LaCd2Al3 in P6/mmm by r2SCAN, with independent particles => 248 nm k value of the film 2.69, n_film(248 nm) 0.83
Ca3SnTe4 in P4/mmm by r2SCAN with the gap of HSE06, with independent particles => 248 nm k value of the film 1.85, n_film(248 nm) 2.10
BaBe3O4 in P-62c by r2SCAN with the gap of HSE06, with independent particles => 248 nm k value of the film 0.00, n_film(248 nm) 1.88
Cs2GeTe3O12 in R-3m by r2SCAN with the gap of HSE06, with independent particles => 248 nm k value of the film 0.27, n_film(248 nm) 2.01
ZnNi2O4 in I41/amd by r2SCAN, with independent particles => 248 nm k value of the film 1.51, n_film(248 nm) 2.02
orthorhombic LaTiO3 in Pnma by r2SCAN, with independent particles => 248 nm k value of the film 0.44, n_film(248 nm) 2.79
NiAsO3 in P1 by r2SCAN+U with the gap of HSE06, with independent particles => 248 nm k value of the film 0.29, n_film(248 nm) 2.23
CuMgO2 in C2/m by r2SCAN with the gap of HSE06, with independent particles => 248 nm k value of the film 0.41, n_film(248 nm) 2.13
NiVTe2 in Pmna by r2SCAN, with independent particles => 248 nm k value of the film 1.71, n_film(248 nm) 2.15
V2Al in I4/mmm by r2SCAN, with independent particles => 248 nm k value of the film 2.55, n_film(248 nm) 1.55
Pr3SnTe2 in C2/c by r2SCAN+rVV10, with independent particles => 248 nm k value of the film 1.95, n_film(248 nm) 2.18
AgHgAsO4 in Fdd2 by r2SCAN with the gap of HSE06, with independent particles => 248 nm k value of the film 0.52, n_film(248 nm) 2.20
MnV2O5 in Cmcm by r2SCAN with the gap of HSE06, with independent particles => 248 nm k value of the film 0.70, n_film(248 nm) 2.31
cubic perovskite SrFeO3 in Pm-3m by r2SCAN, with independent particles => 248 nm k value of the film 0.44, n_film(248 nm) 1.36
brownmillerite-type Sr2MnGaO5 by r2SCAN with the gap of HSE06, with independent particles => 248 nm k value of the film 0.23, n_film(248 nm) 2.35
Cu4FeGe2S7 in C2 by r2SCAN with the gap of HSE06, with independent particles => 248 nm k value of the film 1.11, n_film(248 nm) 2.73
Na3Cu2FeO6 in C2/m by r2SCAN+U with the gap of HSE06, with independent particles => 248 nm k value of the film 0.90, n_film(248 nm) 1.34
MnPt5 in Cmmm by r2SCAN, with independent particles => 248 nm k value of the film 2.26, n_film(248 nm) 1.16
Ba3Cd2Bi2Sb2 in C2/m by r2SCAN+rVV10, with independent particles => 248 nm k value of the film 2.18, n_film(248 nm) 1.49
Mn2CrSbO6 in R3 by r2SCAN+U with the gap of HSE06, with independent particles => 248 nm k value of the film 0.37, n_film(248 nm) 2.31
Ni3AlO6 in R3 by r2SCAN, with independent particles => 248 nm k value of the film 1.41, n_film(248 nm) 1.50
VCo in Fd-3m by r2SCAN, with independent particles => 248 nm k value of the film 3.22, n_film(248 nm) 1.46
CoTi2O5 in Cmcm by r2SCAN+U with the gap of HSE06, with independent particles => 248 nm k value of the film 0.82, n_film(248 nm) 2.77
VP2O7 in P21 by r2SCAN+U with the gap of HSE06, with independent particles => 248 nm k value of the film 0.59, n_film(248 nm) 1.96
Cu2NiSiO5 in C2/m by r2SCAN+U with the gap of HSE06, with independent particles => 248 nm k value of the film 0.38, n_film(248 nm) 1.91
antiperovskite Ba3SnO in Pm-3m by r2SCAN+rVV10, with independent particles => 248 nm k value of the film 1.95, n_film(248 nm) 1.26
Fe2O(SO4)2 in C2/m by r2SCAN+U with the gap of HSE06, with independent particles => 248 nm k value of the film 0.70, n_film(248 nm) 1.92
TiWCu in P4/nmm by r2SCAN, with independent particles => 248 nm k value of the film 3.13, n_film(248 nm) 2.50
Cs3Tl7Bi4 in C2/m by r2SCAN+rVV10, with independent particles => 248 nm k value of the film 1.96, n_film(248 nm) 1.01
Fe3Pt4Ga in Pmmm by r2SCAN, with independent particles => 248 nm k value of the film 2.17, n_film(248 nm) 1.67
TiNb2C3 in P-3m1 by r2SCAN+rVV10, with independent particles => 248 nm k value of the film 2.36, n_film(248 nm) 2.45
Fe2MoAl in Fm-3m by r2SCAN, with independent particles => 248 nm k value of the film 2.53, n_film(248 nm) 1.57